Computed values

thermal ALD of molybdenum films on Mo(321) from Mo(CO)₆, with CH₃OH as the second reactant (doses: 10 Pa for 2 s then 100 Pa for 10 s, with 5 s purges) was studied in a mean-field microkinetic model on rev-vdW-DF2 (worse than guessing on published processes) (remark: this model missed its lab check; every site acts as a step edge in the model; the model has no sink for the precursor's carbon, so any that stays limits growth; saturation is unsure, as dense layers rebuild the surface; no growth of Mo, with solid C favoured; that may be false, as this functional puts deposition too far uphill; the precursor alone deposits more if its residues can form a compound), where its net Mo GPC at 200 °C equals 0.00 atoms/nm². Within a mean-field microkinetic model on optB88-vdW//rev-vdW-DF2 (worse than guessing on published processes), thermal-mode ALD of Mo₃Si, step 1 MoO₂Br₂, step 2 SiH₃CH₃, on the Si-terminated Mo₃Si(110) growth surface (doses: 10 Pa for 2 s then 100 Pa for 10 s, with 5 s purges) (remark: this model missed its lab check; some by-products' volatility is assumed; saturation is unsure, as dense layers rebuild the surface; no growth of Mo3Si, with solid C favoured; that may be false, as this functional puts deposition too far uphill; not yet steady) is found to have a net Mo GPC at 100 °C of 0.011 atoms/nm², a net Si GPC at 100 °C of 0.00 atoms/nm², a net Mo GPC at 200 °C of 0.00 atoms/nm² and a net Si GPC at 200 °C of 0.069 atoms/nm².